Computed values

| Crystal | Space group | Case | Theory | Remark | Result |
|---|---|---|---|---|---|
| initially bare rutile SnO2(110), after replacing 3.1 O per nm² by 2 Br each | - | 1.29 nm² cell | HSE06//r²SCAN+rVV10 | sensitive to the slab's thickness | E_vac(modified) − E_vac(unmodified), each relative to the potential deep in the slab 0.00 eV |
| SiH3CH3* → SiH2CH3* + H* on F-precovered, Si-terminated tetragonal MoSi2(112) (16.9 F/nm²) | - | surface cell area 1.24 nm² | rev-vdW-DF2 | this method missed its lab check on clean surfaces' barriers; the layer has a lower arrangement that the search missed; the surface itself rearranges; the layer rearranges into a higher form than its reference, and a lower one may exist; may include a further rebuilding of the surface; only an estimate, as no saddle converged | transition-state energy referenced to the vapour-phase reactant 1.27 eV |
| clean amorphous HfO2 | - | Cl atom (bonded to Hf of the surface) of reacted SiMe3Cl (split into C3H9Si (on O) and Cl (on Hf)), adsorption density 0.84 nm⁻² | r²SCAN ΔSCF on r²SCAN+rVV10 geometries | not checked against measurements; one small patch, and a learned potential made the glass; other products may be lower | Cl 2p3/2 binding energy shift relative to Cl bonded to Si in gas-phase trimethylchlorosilane -1.75 eV; initial-state part of the Cl 2p3/2 shift (relative to Cl bonded to Si in gaseous SiMe3Cl) -0.29 eV; final-state (screening) part of the Cl 2p3/2 shift (relative to Cl bonded to Si in gaseous SiMe3Cl) -1.46 eV |
| clean Si(001)-(2×1) apart from the reaction site | - | reaction I* + H* → HI(g) (recombinative desorption) at facing atoms of two dimer rows (Si-I and Si-H), 2.36 nm² surface cell | rev-vdW-DF2//r²SCAN+rVV10 | r2SCAN+rVV10 missed its lab check on barriers; a spin crossing wasn't calculated; a state with two lone dangling bonds may have a lower, spin-polarized form; no saddle was found | barrier height 2.38 eV |
| gaseous WSF3 | - | name: trifluorosulfidotungsten | binary-encounter-Bethe (BEB) theory on G0W0 levels//ωB97X-D3(BJ) | not checked against measurements | total electron ionization cross section at 70 eV 11.2 Å²; total electron ionization cross section at 100 eV 11.3 Å²; total electron ionization cross section at 200 eV 9.63 Å²; total electron ionization cross section at 500 eV 6.02 Å²; total electron ionization cross section at 1000 eV 3.75 Å² |
| beta-Si3N4 | P63/m | vacancy of Si next to interstitial H, net spin 0 μB at charge -1 and 1 μB at charge -2, in a metastable form at charge -2 | HISS | one charge is never the lowest (negative U); this method missed its lab check | (2−/1−) defect level above the top of the valence band 3.01 eV; (2−/1−) defect level below the bottom of the conduction band 3.61 eV |
| bcc W Σ9 (114)[1-10] symmetric tilt grain boundary, B diffusion | - | - | r²SCAN | this method missed its lab check | boron interstitial migration energy in the [1-10] direction 2.18 eV; boron interstitial migration energy in the [22-1] direction 4.43 eV |
| hydroxylated α-Al2O3(0001), with 15.3 bridging OH per nm² | - | Al atom (in C4H10AlO2; bonded to 2 O, and to 3 O of the surface) of the adsorbed product of the step O-AlMe(OiPr)* + H2O2 → O-Al(OMe)(OiPr)* + H2O (earlier: AlMe2(OiPr) monomer binds at O-H and loses Me as CH4), coverage 0.73 per nm² | PBEsol ΔSCF on r²SCAN+rVV10 geometries | not checked against measurements; the product may have lower forms | ΔBE(Al 2p3/2) vs. Al bonded to O and 2 C in AlMe2(OiPr) gas -1.91 eV |
| dissociation of adsorbed Si3H8 into adsorbed SiH3SiH2SiH2 and adsorbed H on Si-terminated MnP-type RhSi(011) (axes b < a < c) precovered with 12.6 Si atoms/nm² | - | surface cell area 1.58 nm² | optB88-vdW//rev-vdW-DF2 | not checked against measurements; the search may have missed a lower arrangement of the layer | reaction energy for separately adsorbed reactants and products -0.73 eV |
| aqueous cleavage of the Si-O bond of SiF-O at a corner of the cube Si8O12, whose other corners bear H (a cluster model of SiO2) by F⁻ | - | plus 3 explicit H2O, etchant conc. 1 M, proceeding associatively | LC-ωPBE-D3(BJ)/SMD//B3LYP-D4 | this method missed its lab check | ΔGRC relative to isolated reactants (T = 25 °C) 38.3 kJ mol⁻¹; ΔG‡(TS1) vs. separated reactants (Si–F formation, 25 °C) 45.5 kJ mol⁻¹; Gibbs free energy of the intermediate (adduct) relative to the separated reactants at 25 °C 26.2 kJ mol⁻¹; ΔG(isolated reactants → transition state 2) for cleavage of the Si–O bond at 25 °C 78.7 kJ mol⁻¹; Gibbs free energy of the product complex relative to the separated reactants at 25 °C 14.1 kJ mol⁻¹ |
| SiH3SiH2SiH2 adsorbed on a PtSi(011) slab (axes b < a < c), Si-terminated and precovered with 15.8 Si per nm² | - | surface cell area 1.58 nm² | rev-vdW-DF2 | this method missed its lab check on clean surfaces; the surface itself rearranges; the layer rearranges into a lower form than its reference; the search may have missed a lower arrangement of the layer | formation energy relative to SiH4(g) and H2(g) -1.12 eV; adsorption energy difference from the bare surface (positive if weaker) -0.07 eV |
| surface reaction Si2Cl6* → SiCl2SiCl3* + Cl* over ZrSi2(021), Si-terminated, axes c < a < b | - | - | rev-vdW-DF2 | not checked against measurements; an adsorbed state has a lower form, perhaps behind a barrier | reaction energy for separately adsorbed reactants and products -1.69 eV |
| clean TiN(100) surface | - | ordered monolayer of the phosphonic acid C11H23O3P (R-PO(OH)2 → RPO3H* + ½ H2, R = undec-10-enyl), 3.74 molecules per square nanometre, with 1 in the computational cell | r²SCAN+rVV10 on rev-vdW-DF2 geometries | not checked against measurements | reaction energy per molecule relative to the uncoated surface and gas-phase molecules (negative = favorable) -4.24 eV; substrate workfunction (WF) before SAM deposition 2.80 eV |
| AlN | - | vacancy-Ge pair (V_N–Ge_Al), μ_tot(q = -2) = 0 μB, μ_tot(q = -3) = 1 μB | HSE | - | mass-weighted displacement ΔQ between charge states -2 and -3 2.57 amu^½ Å; maximum atomic displacement between charge states -2 and -3 0.31 Å |
| alpha-quartz SiO2 | P3221 | Ge on Si's site next to a vacancy of O, in its lowest form at each charge | HSE | not checked against measurements | P_min (q = 0), lowest principal value of the elastic dipole tensor Pij (P > 0 for expansion) -8.7 eV; second-largest principal component of the elastic dipole tensor for charge state 0 (positive if the defect expands the lattice) 1.1 eV; largest principal value of the elastic dipole tensor in charge state 0 (positive for lattice expansion) 2.3 eV |
| CF2 on fluorinated tetragonal (anatase) TiO2(001) with terminal F at 4.7 nm⁻² | - | coverage 0.78 per nm², reacted: split into CF (on O and Ti) and F (on Ti), 1 C-F bond opened | HSE06-D3//r²SCAN+rVV10 | not checked against measurements; the real surface's reconstruction is left out; other products may be lower | reactive adsorption energy from the gas (negative if exothermic) -1.92 eV |